Simulation summary

r2SCAN+U and HSE06 run on hübnerite (MnWO4) finished: static dielectric constant κ = 15.1 [experiment: static permittivity = 14.3 (298 K, component eps22, 5-500 kHz)]
DFT-r2SCAN run on monoclinic As1 Au1 O1 S1 (space group P2_1, #4) finished: static dielectric constant κ = 7.0
r2SCAN+U and HSE06 run on orthorhombic Cd1 O3 V1 (space group Pnma, #62) finished: static dielectric constant κ = 9.5
r2SCAN and r2SCAN+rVV10 run on cotunnite (PbCl2) finished: static dielectric constant κ = 31.8 [experiment: static permittivity = 33.5 (273 K, 0.5-3 MHz)]
r2SCAN+rVV10 and PBEsol+U run on orthorhombic Cs2 Mn1 Sn1 Te4 (space group Fddd, #70) finished: static dielectric constant κ = 9.9
DFT-r2SCAN run on rhombohedral C3 Lu2 N6 (space group R32, #155) finished: static dielectric constant κ = 8.6
r2SCAN and HSE06 run on Tm2CuB4O10 (space group P21/c) finished: static dielectric constant κ = 9.9
r2SCAN and r2SCAN+rVV10 run on monoclinic Ge1 S3 Sr1 (space group C2/m, #12) finished: static dielectric constant κ = 11.1
DFT-r2SCAN run on rhombohedral Ge1 O3 Sn1 (space group R-3, #148) finished: static dielectric constant κ = 16.4
r2SCAN+U and HSE06 run on triclinic Ba1 O8 Ta1 V2 (space group P1, #1) finished: static dielectric constant κ = 25.2
r2SCAN and r2SCAN+rVV10 run on monoclinic Cl3 In1 (space group C2/m, #12) finished: static dielectric constant κ = 5.9
r2SCAN and r2SCAN+rVV10 run on 4H-SnS2 finished: static dielectric constant κ = 13.0 [experiment: SnS2 (P-3m1): static permittivity = 17.8 (in the basal plane, infrared reflectivity)]
DFT-r2SCAN run on cubic spinel ZnAl2S4 finished: static dielectric constant κ = 10.6
DFT-r2SCAN run on tetragonal ordered Mg0.4Zn0.6Se0.2S0.8 (space group I-4m2, #119) finished: static dielectric constant κ = 7.8
r2SCAN+U run on cubic Ni2 O7 Sc2 (space group Fd-3m, #227) finished: static dielectric constant κ = 21.1
DFT-r2SCAN run on calcium-ferrite-type CaGa2O4 finished: static dielectric constant κ = 14.4 [experiment: CaGa2O4 (phase not stated): static permittivity = 10.6 (ceramic, at microwave frequency, sintered at 1275 C)]